DFT results

crystal  symmetry  system  method  remark  result
ZrSnSe4  -  sheet, -0.8% biaxial strain in its plane  DFT (LDA)  -  vacuum work function 5.91 eV
Hf2 S10 Sn1 Zr2  #164  +0.75% (0001) biaxial strain  PBE0@PBE  -  calculated band gap 2.43 eV
Cd2 Cl1 P1  -  2D sheet, uniaxial ΔL/L$_0$ = +2.4% along the in-plane direction orthogonal to a shortest lattice vector  DFT (PBE)  doubtful  vacuum work function 4.56 eV
antiperovskite La3InN  Pm-3m  -3% biaxial strain in the (001) plane  optB88-vdW  doubtful: the pseudopotential, basis or grid may have caused an error; without LO-TO splitting  highest phonon wavenumber at q = 0 (without LO–TO splitting) 356 cm⁻¹